Simulation summary

With r²SCAN+rVV10, we obtain for P6/mmm LaGa2(10-11) on Im-3m W(110), fit 3 a separation work of 3.16 J/m², a minimum interfacial distance of 2.51 Å and a work function of the film minus that of the substrate of -1.24 eV. Calculations on tetragonal CdSiAs2(110) with a cubic La2O3(110) overlayer with r²SCAN+rVV10 yield a separation work of 1.47 J/m², a minimum interfacial distance of 1.65 Å and an interfacial dipole shift of -2.97 eV. Calculations on orthorhombic Sr3GeO(100) with a hexagonal YSi2(11-20) overlayer with r²SCAN+rVV10 (remark: this method failed a lab check: work of separation) yield a separation work of 0.877 J/m². With r²SCAN+rVV10, we obtain for orthorhombic ScAlO3(110) with an orthorhombic SrCaSi(100) overlayer a separation work of 1.76 J/m², a minimum interfacial distance of 2.18 Å and an interfacial dipole shift of -1.33 eV. With r²SCAN+rVV10, we obtain for Ag(111) on Ta-ended TaN(10−12) (tungsten carbide structure) an ideal work of separation (W_sep) of 2.69 J/m², a work of adhesion W_ad (at most 2γ_metal) of 2.48 J/m², a contact angle θ of 0 degrees and an interfacial distance of 2.16 Å. With r²SCAN+rVV10, we obtain for P63mc CdSe(11-20) on Pnma YF3(101) a separation work of 0.353 J/m², a minimum interfacial distance of 2.36 Å and an interfacial dipole shift of 0.346 eV. Calculations on P6/mmm LaZn5(10-10) on P21/c La2Si2O7(001) with r²SCAN+rVV10 (remark: this method failed a lab check: work of separation) yield a separation work of 1.57 J/m². Calculations on rhombohedral perovskite PrAlO3(11-20) with a pyrochlore-type La2Zr2O7(110) overlayer, fit 2 with r²SCAN+rVV10 yield a separation work of 1.47 J/m², a minimum interfacial distance of 1.85 Å and an interfacial dipole shift of -0.791 eV. With r²SCAN+rVV10, we obtain for orthorhombic Bi2MoO6(110) with a hexagonal MoN(10-10) overlayer (remark: this method failed a lab check: work of separation) a separation work of 1.58 J/m². With r²SCAN+rVV10, we obtain for orthorhombic SrCaSn(001) with a tetragonal TiAl(101) overlayer (remark: this method failed a lab check: work of separation) a separation work of 1.56 J/m². With r²SCAN+rVV10, we obtain for monoclinic BiVO4(110) with a monoclinic ZnV2O6(001) overlayer a separation work of 0.777 J/m², a minimum interfacial distance of 1.94 Å and an interfacial dipole shift of 1.09 eV. Calculations on trigonal Ge2Sb2Te5(0001) with a cubic InP(111)A overlayer, fit 2 with r²SCAN+rVV10 yield a separation work of 0.407 J/m², a minimum interfacial distance of 3.14 Å and an interfacial dipole shift of 0.330 eV.